Simulation summary

Q: What does r2SCAN+rVV10 shifted to the HSE06 gap give for C₃H₆N₈O₃ in P2₁/c?
A: The direct absorption edge (α = 1 μm⁻¹) is 3.84 eV, the theoretical E_onset − Eg is 0.11 eV, the direct absorption edge (α = 10 μm⁻¹) is 4.02 eV, the direct absorption coefficient at 589 nm is 0.00 per μm and the ideal solar cell efficiency η (thickness L = 0.5 μm, direct absorption) is 0.2 %.

Task: estimate the r2SCAN+rVV10 shifted to the HSE06 gap result for C₁₉H₁₈N₂O in Cc.
Answer: direct absorption edge (α = 1 μm⁻¹) 2.89 eV, theoretical E_onset − Eg 0.14 eV, direct absorption edge (α = 10 μm⁻¹) 3.17 eV, direct absorption coefficient at 589 nm 0.00 per μm and ideal solar cell efficiency η (thickness L = 0.5 μm, direct absorption) 4.5 %

Task: estimate the r2SCAN+rVV10 shifted to the HSE06 gap result for ZrP₂O₆F₂ in P-3m1.
Answer: direct absorption edge (α = 1 μm⁻¹) 6.59 eV, theoretical E_onset − Eg 0.59 eV, direct absorption edge (α = 10 μm⁻¹) 6.88 eV, direct absorption coefficient at 589 nm 0.00 per μm and ideal solar cell efficiency η (thickness L = 0.5 μm, direct absorption) 0.0 %

Q: What does r2SCAN+rVV10 shifted to the HSE06 gap give for C10H6F4O4 in P21/c?
A: The direct absorption edge (α = 1 μm⁻¹) is 4.04 eV, the theoretical E_onset − Eg is 0.02 eV, the direct absorption edge (α = 10 μm⁻¹) is 4.05 eV, the direct absorption coefficient at 589 nm is 0.00 per μm and the ideal solar cell efficiency η (thickness L = 0.5 μm, direct absorption) is 0.0 %.

Q: What does r2SCAN+rVV10 shifted to the HSE06 gap give for C14H12N2O4 in P-1?
A: The direct absorption edge (α = 1 μm⁻¹) is 3.63 eV, the theoretical E_onset − Eg is 0.02 eV, the direct absorption edge (α = 10 μm⁻¹) is 3.67 eV, the direct absorption coefficient at 589 nm is 0.00 per μm and the ideal solar cell efficiency η (thickness L = 0.5 μm, direct absorption) is 0.8 %.

Task: estimate the r2SCAN+rVV10 shifted to the HSE06 gap result for LiPb₂BrCl₄ in C2/m.
Answer: direct absorption edge (α = 1 μm⁻¹) 4.22 eV, theoretical E_onset − Eg 0.16 eV, direct absorption edge (α = 10 μm⁻¹) 4.55 eV, direct absorption coefficient at 589 nm 0.00 per μm and ideal solar cell efficiency η (thickness L = 0.5 μm, direct absorption) 0.0 %

Q: What does r2SCAN+rVV10 shifted to the HSE06 gap give for C10H8Cl3NOS in P-1?
A: The direct absorption edge (α = 1 μm⁻¹) is 4.49 eV, the theoretical E_onset − Eg is 0.09 eV, the direct absorption edge (α = 10 μm⁻¹) is 5.10 eV, the direct absorption coefficient at 589 nm is 0.00 per μm and the ideal solar cell efficiency η (thickness L = 0.5 μm, direct absorption) is 0.0 %.

Task: estimate the r2SCAN shifted to the HSE06 gap result for Y4Ga2O9 in P21/c.
Answer: direct absorption edge (α = 1 μm⁻¹) 5.45 eV, theoretical E_onset − Eg 0.11 eV, direct absorption edge (α = 10 μm⁻¹) 6.27 eV, direct absorption coefficient at 589 nm 0.00 per μm and ideal solar cell efficiency η (thickness L = 0.5 μm, direct absorption) 0.0 %